DFT results

formula, space group, functional, remark, ω_max(Γ) [cm-1]
In2GaP2Sb, I-4m2, GGA-PBEsol, without LO-TO splitting, 309
Be3Hg2S2Te3, Imm2, GGA-PBEsol, without LO-TO splitting, 516